DFT results

PET-OMat-S (machine-learned potential) gives Sr$_{10}$As$_5$ClBr$_4$ in R$\bar{3}$m, No. 166 an average volume per atom of 33.6 A^3/atom.

SCAN gives Zr4PtZn in C2/m (remark: doubtful: it includes the strain energy of another functional's geometry) a formation energy of -0.56 eV per atom.

PBEsol gives cobalt palladium nickel germanide (CoPdNi$_2$Ge$_4$) in Pm, No. 6 an a-axis lattice constant of 5.420 Å, a unit-cell edge length b of 3.409 Å, a unit cell dimension c of 5.921 Å, a ρ$_{calc}$ of 8.701 g cm⁻³, a mean nearest-neighbor separation of 2.350 Å and a conventional-cell β of 90.44 degrees.

PBEsol predicts that CaPd2Cd in Fm-3m has an a-axis lattice constant of 6.647 Å, a ρ$_{calc}$ of 8.261 g cm⁻³ and a mean nearest-neighbor separation of 2.878 Å.

PBE predicts that platinum nickel silicide (PtNi$_4$Si$_{10}$) in Immm, No. 71 has a ρ$_{calc}$ of 5.595 g cm⁻³, a mean nearest-neighbor separation of 2.370 Å, an a-axis lattice constant of 3.891 Å, a unit-cell edge length b of 5.576 Å, a unit cell dimension c of 19.44 Å and an average nearest-neighbor distance at the 8-coordinate Pt site of 2.494 Å.

r²SCAN predicts that eta2-CuAl in C2/m, No. 12 (remark: doubtful: it includes the strain energy of another functional's geometry) has a formation energy of -0.23 eV per atom. In experiments on it, the formation enthalpy is -9.8 kcal/mol, or -0.212 eV/atom (298 K).

PBEsol gives Na2PtO2 in Immm (+2.4% biaxial strain in the (001) plane, other dimensions held) an electron effective mass m* of 0.90 mₑ.

MACE-MPA-0 (machine-learned potential) gives copper manganese hafnium sulfide (Cu$_2$MnHfS$_4$) in I$\bar{4}$2m, No. 121 (remark: not the ground state) a formation energy of -0.77 eV per atom.

MACE-MPA-0 (machine-learned potential) gives the Co-Pt-Ni compound CoPtNi in Imm2, No. 44 (-1% biaxial strain in the (001) plane) an average volume per atom of 12.6 A^3/atom.

PBE gives AlB$_2$P$_3$ in P3m1, No. 156 (+1% uniaxial strain along [0001], other dimensions held) a strain energy per atom of 1.362 meV per atom and a uniaxial normal stress (compression negative) of 3.059 GPa.

PBEsol gives ordered Ga$_{0.8}$Al$_{0.2}$N in I$\bar{4}$, No. 82 an average volume per atom of 11.2 A^3/atom.

TPSS gives the Fe-Co-Pt compound FeCo$_2$Pt$_2$ in I4/mmm, No. 139 (on the lattice of FeCo2Ni2) a mean density of states in a window of roughly ±0.2 eV centred on E$_F$ of 1.197 states/eV per atom, a spin polarisation near the Fermi level of -23.38 % and a maximum spin magnetic moment on a single atom of 2.323 μ_B.

MACE-MPA-0 (machine-learned potential) gives Pb2ZrNbO6 in P4mm a bulk modulus B of 107 GPa.

PBEsol gives AlBNP in P3m1 (-1% biaxial strain in the (0001) plane) a hole conductivity effective mass (directional harmonic mean) of 0.392 mₑ, a strain energy per atom of 3.231 meV per atom and an avg. in-plane stress (+ = tension) of -4.538 GPa.

PBEsol predicts that Sr2ZrHfO6 in I4/m (remark: doubtful: it includes the strain energy of another functional's geometry) has an energy relative to the P4/mmm phase of -41.69 meV per atom.

PET-MAD-S 1.6 (machine-learned potential) gives InSbAl$_2$As$_4$ in Pm, No. 6 a lowest zone-centre optic mode frequency (negative when imaginary) of 53.42 cm^-1.